Within PET-OMat-S (machine-learned potential), ordered Hf0.125Ti0.875Si (Cm) (-1.6% uniaxial strain along [010]) is found to have a volume of 15.2 Å³/atom.
ordered W0.5Mo0.5Si2 (P2) was studied in HSE06, where its calculated smallest direct gap equals 1.079 eV.